| formula | symmetry | case | experimental value | theory | remark | result |
|---|---|---|---|---|---|---|
| ZnSiAs2 | P3m1 | - | ZnSiAs2 (I-42d): formation enthalpy = -92.9 kJ/mol | PET-OMAD-S (machine-learned potential) | - | formation energy -0.07 eV per atom |
| ZrTaTe$_4$ | No. 164 | -1.5% strain applied along the [11$\bar{2}$0] axis | - | PBE | - | density of states within about 0.2 eV of the Fermi level 0.550 states/eV per atom |
| KScSn$_2$O$_6$ | No. 25 | - | - | PBE | doubtful | hole mass (harmonic mean over directions) 3.140 m_e |
| TiCoNiAl | No. 99 | - | - | PBE | - | volume 12.7 Å³ per atom |
| RhCo | R-3m | - | - | PBE | - | net magnetic moment 1.09 μB per atom |
| GeYSb3Te7 | P3m1 | - | - | PBEsol | - | mean electron effective mass 0.28 electron masses |
| KH$_2$PO$_3$S | No. 8 | - | - | PBEsol | doubtful | hole mass (harmonic mean over directions) 7.112 m_e |
| ordered ZnS$_{0.25}$Se$_{0.25}$Te$_{0.5}$ | No. 6 | - | - | HSE06@PBE | - | calculated smallest direct gap 1.242 eV |